Task: estimate the HSE06-D3(BJ)//r2SCAN+rVV10 result for the reaction Cl* + H* → HCl(g) (recombinative desorption) with one atom from each of two neighbouring top atoms that aren't dimerised (SiH-Cl and SiH-H) on otherwise H-covered Si(001) with a (2×1) reconstruction (2.36 nm² slab cell) (remark: r2SCAN+rVV10 missed its lab check on barriers; a lower path may exist).
Answer: barrier height 2.18 eV and reverse activation energy from the adsorbed products 1.42 eV

Task: estimate the PBE0-D3(BJ) on r2SCAN+rVV10 geometries result for the reaction Ga-O + H2O → Ga-OH + H-O of one molecule with one Ga-O bond in a-Ga<sub>2</sub>O<sub>3</sub> (attack on Ga bonded to 5 O, cleaving one typical 1.84 Å bond to O that links 3 Ga, at 99° and 129° to that bond) (remark: barely checked against measurements; a learned potential made the glass; other bonds change too; probably about 0.2 eV too low, to judge by coupled cluster on molecules; the search is unsure in glasses with a metal; includes the molecule's move from another atom, where it may react more easily; the attacked bond doesn't fully break).
Answer: activation energy E<sub>a</sub> from the lowest-energy pre-reaction state at the bond 1.88 eV

Q: What does r2SCAN+rVV10 give for the reaction H* + H* → H2(g) (recombinative desorption) at neighbouring atoms of two dimers in one row (Ge-H and Si-H) on otherwise clean Ge(001)-2×1 (2.56 nm² cell) (remark: this method missed its lab check on barriers)?
A: The barrier height is 1.80 eV and the reverse activation energy from the adsorbed products is 0.37 eV.

Task: estimate the ωB97M-V//r2SCAN+rVV10 result for the reaction BuNH2 → C4H10N* + H* (by N-H scission, opening one of the surface's Si-O bonds; BuNH2 = butylamine) on methyl-functionalized amorphous SiO<sub>2</sub> (model of SiOCH) with 2.8 Si-CH<sub>3</sub>/nm² and 1.4 OH/nm² (lateral cell area: 1.45 nm²) (remark: r2SCAN+rVV10 missed its lab check on barriers; a lower path may exist; one patch of a glass that a learned potential made; the slab may have a lower form).
Answer: ΔE‡ (from the adsorbed state) 1.60 eV and TS energy relative to separated reactants 0.56 eV

Task: estimate the ωB97M-V//r2SCAN+rVV10 result for the reaction N-H* + SiMe3(NC4H8) → N-SiMe3* + pyrrolidine (first ligand exchange) on β-Si<sub>3</sub>N<sub>4</sub>(0001), surface coverage 6.0 NH<sub>2</sub> nm⁻² and 6.0 NH nm⁻² (1.50 nm² slab cell) (remark: r2SCAN+rVV10 missed its lab check on barriers).
Answer: transition-state energy relative to the adsorbed state 1.71 eV, transition state energy with respect to the isolated reactants 1.01 eV, reverse activation energy from the adsorbed products 1.76 eV and energetic span of the reaction path, desorption included (largest rise from any state to a later one) 1.71 eV

Task: estimate the r2SCAN+rVV10 result for the reaction Zn(CH3)2(g) → ZnCH3* + CH3* (dissociative adsorption; ZnCH3 goes to the P atom and CH3 to the Ga atom) at the two atoms of one dimer (bare Ga and bare P) on clean (2×4)-reconstructed (001) surface of GaP with mixed dimers (2.36 nm² slab cell) (remark: this method missed its lab check on barriers; no saddle was found; the barrier from the intact adsorbed state is unknown).
Answer: E<sub>a</sub> (relative to the path's starting point) 0.00 eV

Q: What does RPBE//r2SCAN+rVV10 give for the reaction C6H17N2Si* + NH3 → SiMe2(NMe2)2 + NH2* at a full inhibitor layer of bis(dimethylamino)dimethylsilane (bound by SiMe2(NMe2)2 → SiC6H17N2* + ½ H2; 1.9 per nm²) on clean (0001) facet of Ru (lateral cell area: 1.57 nm²) (remark: r2SCAN+rVV10 missed its lab check on layers' densities and losses; the reference surface relaxed to a lower form)?
A: The ΔE‡ (from the adsorbed state) is 1.01 eV, the TS energy relative to separated reactants is 1.35 eV, the ΔE, separated reactants → adsorbed products is 0.29 eV, the reaction energy from the separated reactants to the separated products is -1.72 eV and the gaseous product desorption energy is -2.01 eV.

Task: estimate the rev-vdW-DF2//r2SCAN+rVV10 result for the reaction C2H5S* → C2H4 + SH* at a full inhibitor layer of diethyl sulfide (bound by Et2S → C2H5S* + C2H5*; 2.7 per nm²) on clean (110) facet of W (lateral cell area: 1.48 nm²) (remark: r2SCAN+rVV10 missed its lab check on layers' densities and losses; a higher saddle may lie on the way).
Answer: activation energy E<sub>a</sub> 1.43 eV